Simulation summary

Mo(110) with 1/4 ML of substitutional In in the topmost layer by RPBE (remark: the added element's arrangement is assumed) → work function 4.3 eV
α-cristobalite SiO2(101) with 4.9 single silanols per nm², etch step (*O)3SiH + HF(g) + H2O(g) → (*O)2SiHF + *OH + H2O(g) (HF breaking the Si-O back bond, with H2O as the proton's relay), 1.63 nm² cell by HSE06-D3(BJ)//r²SCAN+rVV10 with a CCSD(T) cluster correction (remark: not checked against measurements) → co-adsorption energy of both molecules before reaction (negative if bound) -1.20 eV, reaction energy (from the separated reactants to the separated products) 0.09 eV, reaction energy (from the separated reactants to the adsorbed products, before desorption) -0.37 eV